DFT results

Within DFT (r2SCAN), Ca1 Ir2 O6 Sr1 [#12] ((2+2) SL) is found to have a Ca–neighbour distance averaged over the 8 closest atoms of 2.461 Å and a Sr–neighbour distance averaged over the 8 closest atoms of 2.541 Å.